{"formula": "rutile GeO2", "sg": "P42/mnm", "case": "interstitial Mg", "xc": "r²SCAN", "Bader charge of the Mg atom in charge state +2 [e]": 1.73}
{"formula": "H-covered GaN(0001) with a 2×2 N-adatom reconstruction", "case": "neutral Mg atom on Ga's site, surface supercell of 1.05 nm²", "xc": "r2SCAN+rVV10", "remark": "includes a rearrangement of the surface; the polar slab has an unscreened field", "Bader charge of the Mg atom (in the top atomic layer (a covered site)) [e]": 1.68}
{"formula": "4H-silicon carbide", "case": "carbon-site magnesium, substitutional site 2a, coordination number 4 with Si ligands, mean bond length at the site 1.89 Å", "xc": "r²SCAN", "Bader charge of the Mg atom in charge state +4 [e]": 1.57, "Bader charge of the Mg atom in charge state +3 [e]": 1.60, "Bader charge of the Mg atom in charge state +2 [e]": 1.57, "Bader charge of the Mg atom in charge state 0 [e]": 1.62}
{"formula": "lead zirconate (PbZrO3)", "sg": "Pbam", "case": "lead-site magnesium, Wyckoff site 4g, coordinated by 4 O atoms, average bond length 2.50 Å", "xc": "r²SCAN", "remark": "this charge state isn't settled", "Bader charge of the Mg atom in charge state 0 [e]": 1.76, "Bader charge of the Mg atom in charge state -2 [e]": 1.75}
{"formula": "ordered Ga0.125Al0.875N", "sg": "Cm", "case": "gallium-site magnesium, atomically ordered alloy", "xc": "r²SCAN", "Bader charge of the Mg atom in charge state -1 [e]": 1.69}
{"formula": "MgCl2(10-14)", "case": "top Mg atom (originally bonded to 5 Cl) carrying 2 py (py = pyridine), 1.56 nm² cell", "xc": "r2SCAN+rVV10", "remark": "a state may be metastable", "Mg Bader charge [e]": 1.75, "total net charge on the ligands (Bader) [e]": 0.02, "outward displacement of the Mg atom [Å]": 1.05, "shortest Mg-surface bond distance, d_min [Å]": 2.43, "number of unbroken bonds between the Mg atom and the surface": 3}
{"formula": "zinc-blende indium phosphide", "case": "indium-site magnesium", "xc": "r2SCAN+rVV10", "Bader charge of the Mg atom in charge state -1 [e]": 1.62}
{"formula": "wurtzite cadmium sulfide", "case": "interstitial magnesium atom", "xc": "r2SCAN+rVV10", "Bader charge of the Mg atom in charge state +2 [e]": 1.71}
{"formula": "unpassivated MgO(100) surface", "case": "top Mg atom (originally bonded to 5 O) carrying 1 CH3COO (the surface has 1 H on its O atoms), cell area 1.41 nm²", "xc": "r2SCAN+rVV10", "Mg Bader charge [e]": 1.75, "total net charge on the ligands (Bader) [e]": -0.89, "outward displacement of the Mg atom [Å]": 0.18, "shortest Mg-surface bond distance, d_min [Å]": 2.03, "number of unbroken bonds between the Mg atom and the surface": 5}
{"formula": "α-gallium oxide", "sg": "R-3c", "case": "interstitial magnesium atom", "xc": "r²SCAN", "Bader charge of the Mg atom in charge state +2 [e]": 1.73}
{"formula": "ferroelectric LiTaO3", "sg": "R3c", "case": "Mg on Ta's site", "xc": "r²SCAN", "remark": "this charge state isn't settled", "Bader charge of the Mg atom in charge state +3 [e]": 1.76, "Bader charge of the Mg atom in charge state +1 [e]": 1.76, "Bader charge of the Mg atom in charge state 0 [e]": 1.76, "Bader charge of the Mg atom in charge state -3 [e]": 1.76}
{"formula": "CaF2", "sg": "Fm-3m", "case": "Mg on Ca's site", "xc": "r²SCAN", "Bader charge of the Mg atom in charge state 0 [e]": 1.82, "Bader charge of the Mg atom in charge state -2 [e]": 0.59}
{"formula": "zinc-blende aluminum phosphide", "case": "interstitial magnesium atom", "xc": "r²SCAN", "Bader charge of the Mg atom in charge state +2 [e]": 1.64}
{"formula": "zirconia (ZrO2)", "sg": "Pca21", "case": "interstitial magnesium atom", "xc": "r²SCAN", "Bader charge of the Mg atom in charge state +2 [e]": 1.72, "Bader charge of the Mg atom in charge state 0 [e]": 1.71}
{"formula": "ordered InAs0.25P0.75", "sg": "P-43m", "case": "interstitial magnesium atom, atomically ordered alloy", "xc": "r2SCAN+rVV10", "Bader charge of the Mg atom in charge state +2 [e]": 1.64}
{"formula": "ordered Sc0.125Al0.875N", "sg": "Cm", "case": "interstitial magnesium atom, atomically ordered alloy", "xc": "r²SCAN", "remark": "this charge state isn't settled", "Bader charge of the Mg atom in charge state +2 [e]": 1.68, "Bader charge of the Mg atom in charge state -1 [e]": 1.65}